DFT results

Crystal  System  Method  Remark  Result
isolated system of one neutral iron atom and one neutral germanium atom  lowest electronic state found, relative to the separate atoms  scalar-relativistic LDA  not checked against measurements  interaction energy (2 Å apart) -3.617 eV
gaseous BeS⁻  doublet, anion of: beryllium monosulfide  ωB97X-D3(BJ)  -  Be-S distance 1.813 Å
loss of one F atom from adsorbed IrF2 to the Ir(111) surface, leaving IrF* and F*  -  RPBE//rev-vdW-DF2  this method puts whole depositions too far uphill  reaction energy (each species adsorbed separately) -0.25 eV
gas-phase reaction GaHCl2 → GaCl2 + H  -  PBE0-D3(BJ)  not checked against measurements  bond dissociation enthalpy at 298 K 310.5 kJ/mol; reaction entropy at 298 K and 1 bar 117 J/(mol K)
amorphous In-Ga-Zn oxide (In:Ga:Zn = 5:1:3)  nearest metal to an H on metal at an O vacancy holding one H (charge +1)  DFT-r2SCAN  such values missed their lab check; a learned potential made the glass  size of the quadrupole coupling C_Q of ⁷¹Ga (mean over 4 sites where that is Ga) 17.0 MHz; size of the quadrupole coupling C_Q of ⁷¹Ga (lowest of 4 sites where that is Ga) 6.6 MHz; size of the quadrupole coupling C_Q of ⁷¹Ga (highest of 4 sites where that is Ga) 21.9 MHz; scatter (1σ) of the size of the quadrupole coupling C_Q of ⁷¹Ga (over 4 sites where that is Ga) 7.1 MHz
gaseous TeMe(NCO)  name: (isocyanato)(methyl)tellurium  ωB97M-V without VV10//ωB97X-D3(BJ)  not checked against measurements  mean static electronic polarizability 11.3 Å³
w-GaN:B with B at 16.7% of cation sites  stress-free, one quasi-random Ga40B8N48 cell  DFT-PBEsol  not checked against measurements  longitudinal sound speed along c at open circuit 7.72 km/s
a regular O atom near the interface of amorphous HfO2 on amorphous InGa3Zn2O8  0.7 Å into the amorphous InGa3Zn2O8 from interface 1, total charge +1, reaction: O-H → H on another O, sought towards the channel's middle  DFT-r2SCAN  one path at one site in one model; not checked against measurements  forward barrier 0.66 eV; reverse barrier 0.55 eV; reaction energy (final less initial state) 0.11 eV